Q: What does PW91 give for GdAgAl3 [I4mm]?
A: The largest atomic spin magnetic moment is 6.970 μB.

Q: What does LDA give for TiIn₂CoO₆ [P6̄m2] (remark: doubtful)?
A: The largest atomic spin magnetic moment is 0.796 μB.